R3m InGaZnO4 with Ti substituted for 6.25% of the Zn atoms (7.7×10²⁰ cm⁻³), ordered uncharged dopants in a crystal with separate gallium and zinc layers, r2SCAN-optimized lattice of the undoped material, spin-orbit effects ignored
functional: r²SCAN
remark: not checked against measurements
mean energy of the third-lowest Ti d level in the conduction band (above the valence band edge): 4.64 eV
bottom of the third-lowest Ti d level in the conduction band (above the valence band edge): 4.50 eV
top of the third-lowest Ti d level in the conduction band (above the valence band edge): 4.76 eV
filling of the third-lowest Ti d level in the conduction band: 0.0 %
share on Ti of the third-lowest Ti d level in the conduction band: 59 %

bulk SnO2 (P42/mnm) in which Ti substitutes for 6.25 mol% of the Sn (dopant density 1.7×10²¹ cm⁻³), periodic dopants in the neutral charge state, lattice vectors of the r2SCAN-relaxed undoped host, spin-orbit effects omitted
functional: r²SCAN
remark: not checked against measurements
mean energy of the third-lowest Ti d level in the conduction band (above the valence band edge): 5.27 eV
bottom of the third-lowest Ti d level in the conduction band (above the valence band edge): 4.78 eV
top of the third-lowest Ti d level in the conduction band (above the valence band edge): 5.92 eV
filling of the third-lowest Ti d level in the conduction band: 0.0 %
share on Ti of the third-lowest Ti d level in the conduction band: 39 %